DFT results

When tetragonal Mn4 Ni15 Zr1 (No. 123) is calculated with r2SCAN, the nearest-neighbour Mn–Ni distance is 2.50 angstrom, the shortest Ni–Ni bond length is 2.50 angstrom and the nearest-neighbour Zr–Ni distance is 2.54 angstrom.

When orthorhombic Ba2InCmTe5 (No. 36) is calculated with r2SCAN+rVV10, the nearest-neighbour In–Te distance is 2.73 angstrom, the nearest-neighbour distance d(Cm–Te) is 3.04 angstrom and the nearest-neighbour Ba–Te distance is 3.47 angstrom.

When monoclinic K3 Pa1 S6 Sc2 (No. 12) is calculated with r2SCAN, the nearest-neighbour Sc–S distance is 2.66 angstrom, the nearest-neighbour Pa–S distance is 2.75 angstrom and the nearest-neighbour K–S distance is 3.10 angstrom.

We ran r2SCAN on LiGaSiO4 (Pna21) and found that its nearest-neighbour Si–O distance is 1.63 angstrom, its nearest-neighbour Ga–O distance is 1.83 angstrom and its nearest-neighbour Li–O distance is 1.98 angstrom.

When tetragonal Fe1 Mo1 Pt6 (No. 123) is calculated with r2SCAN, the nearest-neighbour Mo–Pt distance is 2.76 angstrom, the shortest Pt–Pt bond length is 2.76 angstrom and the nearest-neighbour Fe–Pt distance is 2.77 angstrom.

We ran r2SCAN+rVV10 on monoclinic Br5 Cs3 Rb2 (No. 12) and found that its nearest-neighbour Rb–Br distance is 3.45 angstrom and its nearest-neighbour Cs–Br distance is 3.56 angstrom.

We ran r2SCAN on orthorhombic Hf1 K1 Mn1 S3 (No. 63) and found that its nearest-neighbour Mn–S distance is 2.32 angstrom, its nearest-neighbour Hf–S distance is 2.61 angstrom and its nearest-neighbour K–S distance is 3.18 angstrom.

We ran r2SCAN on rhombohedral C3 Ti4 (No. 166) and found that its nearest-neighbour Ti–C distance is 2.07 angstrom.

We ran r2SCAN on BaPtZn2 (Cmcm) and found that its nearest-neighbour Pt–Zn distance is 2.59 angstrom and its nearest-neighbour Ba–Pt distance is 3.13 angstrom.

When Rb2HfI4Br2 (I4/mmm) is calculated with r2SCAN+rVV10, the nearest-neighbour Hf–Br distance is 2.57 angstrom, the nearest-neighbour Hf–I distance is 2.86 angstrom and the nearest-neighbour Rb–I distance is 3.90 angstrom.

We ran r2SCAN+rVV10 on monoclinic Mn1 Pt1 Se4 (No. 10) and found that its nearest-neighbour Mn–Se distance is 2.49 angstrom and its nearest-neighbour Pt–Se distance is 2.51 angstrom.

We ran r2SCAN+U on orthorhombic Ba2 Mn3 O7 Y1 (No. 47) and found that its nearest-neighbour Mn–O distance is 1.94 angstrom, its nearest-neighbour Y–O distance is 2.41 angstrom and its nearest-neighbour Ba–O distance is 2.80 angstrom.